* PdCu₂Sn₂ (#187), (112̄0) surface plane, t_film = 6.6 Å: r2SCAN meta-GGA density of states within about 0.2 eV of the Fermi level 0.441 states/eV per atom
* BaHOBr (#62): r2SCAN meta-GGA calculated smallest direct gap 5.065 eV
* Ca₄Zn₂N₂BiSb (#6): rev-vdW-DF2 (remark: doubtful: it includes the strain energy of another functional's geometry) energy of mixing from Ca2ZnNBi and Ca2ZnNSb in the P21/m structure 1.359 meV/atom
* LaFeAl₂O₆ (#146), neutral iron-on-aluminum antisite defect (site 2 of 2), 40-site supercell: DFT-LDA (remark: not the ground state) net spin moment of the cell 25 μB, largest spin moment on one atom 4.105 μB
* ZrIrCoZn (#216): r2SCAN meta-GGA (remark: doubtful: a missing or small moment may come from starting with too little spin, or none) density of states within about 0.4 eV of the Fermi level 0.346 states/eV per atom
* HgZn₂S₂Se (#160), (112̄0) surface plane, t_film = 9.8 Å: GGA-PBEsol electron affinity 4.28 eV
* scheelite-type YVO₄, neutral missing vanadium atom, 24-site supercell: GGA-PBEsol calculated gap between filled and empty levels 0.000 eV
* K₃OBr (#127): r2SCAN+D4 volume 27.7 Å³/atom
* SrAgP (#194), (112̄0) surface plane, t_film = 8.7 Å: HSE06 hybrid DFT mean distance to the nearest neighbour 2.681 Å, distance between the film's outermost nuclei 6.530 Å, shortest distance between two atoms 2.446 Å
* Sc₂S₂BrI (#25), freestanding sheet, 1-layer: TASK (remark: doubtful) electron affinity 3.97 eV
* NaBH4 (P42/nmc), Al substituting for B, 1 in 8: r2SCAN meta-GGA substitution energy 1.58 eV
* triclinic CaGe₂O₅: r2SCAN+D3(BJ) calculated widest gap near the Fermi level 3.559 eV, calculated gap between filled and empty levels 3.559 eV
* InAl2BP4 (Pm), Sn substituting for P (site 4 of 4), 1 in 16: SevenNet-0 (machine-learned potential) substitution energy 0.67 eV
* Y₂LuScO₆ (#14), (001) surface plane, t_film = 8.6 Å: HSE06 hybrid DFT surface energy 1.31 J/m2
* Cs₂SrMgBi₂ (#115), aluminum substituting for magnesium, on 1 of 4 sublattice sites: GGA-PBEsol calculated widest gap near the Fermi level 0.426 eV, calculated gap between filled and empty levels 0.000 eV
* Hf₄InC₂As (#187), neutral carbon-on-arsenic antisite defect, 32-atom supercell, referenced to the pure elements: PET-OMAD-S (machine-learned potential) defect formation energy 2.74 eV
* Rb₂VSe₅ (#5), (001) surface plane, t_film = 4.9 Å: r2SCAN meta-GGA (remark: not the ground state) mean distance to the nearest neighbour 2.552 Å, distance between the film's outermost nuclei 2.715 Å, shortest distance between two atoms 2.218 Å
* BiSb₃P₄S₄ (#1): rVV10 energy of formation -0.10 eV/atom
* Rb2MoWBr12 (R-3m): BEEF-vdW energy of formation -1.01 eV/atom
* SnSi5C6 (Pmm2): HSE06 hybrid DFT calculated widest gap near the Fermi level 1.641 eV, calculated gap between filled and empty levels 1.641 eV
* hexagonal diamond Si (P63/mmc), F substituting for Si, 1 in 36: r2SCAN0 (remark: doubtful) net spin moment of the cell 0.250 μB, largest spin moment on one atom 0.027 μB
* YMnRuC2 (I-4m2), neutral Mn vacancy, 25-atom cell: PBEsol+DMFT largest lasting moment of a d shell in the paramagnet 0.159 μB, largest instantaneous moment of a d shell 1.845 μB
* Fr2NaAsBr6 (Fm-3m): r2SCAN+D3(BJ)+SOC mean electron mass 0.43 m_e
* Zr4Rh4SbAs3 (P-43m): GGA-PBEsol volume 18.9 Å³/atom